With rev-vdW-DF2, we obtain for Ti(HCl)(NH)Cl3 on N/Ti-terminated TiN(100) a smallest bond length between Ti of the adsorbate and N of the surface of 1.99 angstrom, a shortest bond from adsorbate Ti to surface Ti of 2.83 angstrom, a smallest bond length between Cl of the adsorbate and Ti of the surface of 2.49 angstrom, a smallest bond length between N of the adsorbate and Ti of the surface of 1.99 angstrom, a max. Ti-Cl bond length (adsorbate) of 2.83 angstrom and a Cl-H bond length of the adsorbed species of 1.30 angstrom.